First-principles data

aluminum monoxycarbide (P4̄m2) by r2SCAN => enthalpy of formation -1.5 eV atom⁻¹
Rb₂TeO₂F₄ (I4/m) by LDA => enthalpy of formation -2.3 eV atom⁻¹